| formula | space group | system | method | result |
|---|---|---|---|---|
| CaP2Pd4 (001) surface | P42/mnm, #136 | t_film = 7.4 Å | r2SCAN+D3(BJ) | work function 4.21 eV |
| In3La2MgSr2 | R3m, #160 | - | DFT-r2SCAN | density 5.269 g/cm³; mean distance to the nearest neighbour 3.416 Å; lattice constant a 5.675 Å; lattice constant c 27.86 Å; mean distance from La to its 8 nearest neighbours 3.482 Å; mean distance from Sr to its 8 nearest neighbours 3.480 Å |
| rock-salt PbSe | Fm-3m, #225 | nickel replacing lead (Ni_Pb), substitution level 1/16 | DFT-PBEsol | net spin moment of the cell 2 μB; largest spin moment on one atom 1.034 μB |
| Sn2Si5C6Ge | R3m | B substituting for C (site 6 of 6), 5.56% B | optB86b-vdW | density of states within about 0.4 eV of the Fermi level 0.089 states/eV per atom |
| Mo4S5Se2Te | Pm | - | SCAN+rVV10 | hole mass (harmonic mean over directions) 0.953 m_e |
| CSi4 | I41/amd, #141 | - | r2SCAN+SOC | density of states within about 0.4 eV of the Fermi level 0.081 states/eV per atom |
| Pt5RuTi2 | Pbam, #55 | neutral vacancy on the titanium sublattice (V_Ti), 32-atom cell, chemical potentials of the pure elements | PET-OMat-S (machine-learned potential) | formation energy 3.85 eV |
| Ti2Nb4Mo8AlAg | C2/m | - | PET-OMat-S (machine-learned potential) | transverse speed of sound in a polycrystal 2.230 km/s; elastic Debye temperature 295.5 K |
| AlSe | P63mc, #186 | nanosheet, 2 monolayers | DFT-r2SCAN | electron affinity 3.83 eV |
| InGa4P5 | I-4m2 | (100) surface, 5.9 Å film | DFT-PBEsol | ionization energy 5.19 eV |
| PRhTa (001) surface | Pnma, #62 | t_film = 14.3 Å | vdW-DF2 | density of states within about 0.2 eV of the Fermi level 0.708 states/eV per atom |
| AlO6ScY2 | R-3, #148 | lead replacing scandium (Pb_Sc), substitution level 1/4 | DFT-PBEsol | calculated widest gap near the Fermi level 1.968 eV; calculated gap between filled and empty levels 0.137 eV |
| CdCu4Yb | F-43m, #216 | neutral copper on the cadmium site (Cu_Cd), 24-atom supercell | DFT-PBEsol | density of states within about 0.4 eV of the Fermi level 0.473 states/eV per atom |
| Mn2FeGe | F-43m | (110) surface, 6.0 Å film | PET-OMat-S (machine-learned potential) | surface energy 1.93 J/m2 |
| TiCuAl4 | I4/mmm | Zr substituting for Ti, 1 in 4 | DFT-r2SCAN | lattice constant a 6.423 Å; lattice constant c 5.529 Å; mean distance from the doped site to its 10 nearest neighbours 2.735 Å; change in volume per atom 2.993 % |
| I2NbSSe | P-1, #2 | nanosheet, 2 monolayers | mTASK | ionization energy 5.32 eV |